Calculated properties

r2SCAN+rVV10 gives BaLa2Au2ZnSb4 (space group I-42d, no. 122) a net magnetic moment μ of 0.00 μB/atom.
r2SCAN+rVV10 gives Ge3Te2Se (space group Pnma, no. 62) a net magnetic moment μ of 0.00 μB/atom.
r2SCAN+U gives ScAl2MoO6 (space group P-3m1, no. 164) a net magnetic moment μ of 0.00 μB/atom.
DFT-r2SCAN gives CsIrTaO6 (space group Imma, no. 74) a net magnetic moment μ of 0.00 μB/atom.
r2SCAN+U predicts that CsNaV2Si4O12 (space group C2/m) has a net magnetic moment μ of 0.00 μB/atom.
DFT-r2SCAN predicts that Zn2AuAlSe4 (space group I-42m, no. 121) has a net magnetic moment μ of 0.00 μB/atom.
DFT-r2SCAN predicts that Sc3SiSe2 (space group P-3m1, no. 164) has a net magnetic moment μ of 0.00 μB/atom.
DFT-r2SCAN gives Pa3SnN4 (space group P4/mmm) a net magnetic moment μ of 0.00 μB/atom.